HSE06 run on TlIn2NpI6 (R3) finished: calculated minimum direct band gap = 3.04 eV
r2SCAN run on Ca3MgSn12 (P4/mmm) finished: average QTAIM charge of Ca = 1.33 e, average QTAIM charge of Mg = 1.52 e, average QTAIM charge of Sn = -0.46 e
r2SCAN+U run on SrCoF6 (R-3) finished: hole effective mass in the ab plane = 5.0 mₑ, m_h* (∥ c) = 13 mₑ
HSE06 run on C8H10N4 (P21/c) finished: calculated E_gap = 3.89 eV
r2SCAN+rVV10 run on Fr2RbNbTe4 (I-42m) finished: VB1–VB2 splitting = 0.00 eV
r2SCAN run on Ti2Mo (Pnma) finished: volume per atom = 16.4 Å³/atom
r2SCAN run on Sc2InSn3 (I41/amd) finished: shear modulus = 42.2 GPa, modulus of elasticity in tension = 105 GPa, Poisson's coefficient ν = 0.25, volumetric mass density = 6.68 g/cm³, B = 69.0 GPa, universal elastic anisotropy index = 0.48
r2SCAN run on ZrV4Ru5 (P4/mmm) finished: partial DOS of Zr 4d states at E_F per eV and Zr atom = 0.87, partial DOS of V 3d states at E_F per eV and V atom = 1.17, partial DOS of Ru 4d states at E_F per eV and Ru atom = 0.49
r2SCAN run on MnFe2AlC (C2/m) finished: log-log slope of magnetic moment versus volume = 1.15, B = 145 GPa
r2SCAN run on Ca2TiNbN4 (P2/m) finished: formation energy per atom = -1.51 eV per atom
r2SCAN run on CaCu4Al2 (I4/mmm) finished: nearest-neighbour Cu–Cu distance = 2.43 Å, nearest-neighbour Al–Al distance = 2.58 Å, shortest Ca–Cu distance = 2.78 Å
r2SCAN run on CaNi2As2 (I4/mmm) finished: σ_abs/V for a small spherical nanoparticle in water at λ = 400–700 nm = 24 μm²/μm³, σ_abs/V for a small spherical nanoparticle in water at λ = 700–1350 nm = 8.2 μm²/μm³
r2SCAN run on SrCaZn (P4/mmm) finished: real permittivity ε′ at 633 nm = -11, ε″(633 nm) = 7.9
r2SCAN run on Y6AuP2Se3 (C2/m) finished: occupied Se 4p band center relative to the Fermi level = -4.59 eV
r2SCAN+U run on YMo2F11 (Ibam) finished: largest sphere-integrated spin magnetic moment = 1.14 μB, energy by which the best altermagnetic configuration is favored over the best non-altermagnetic one = -6.8 meV per magnetic atom
r2SCAN run on MgSi (Pnma) finished: N(E_F) = 0.27 per eV per atom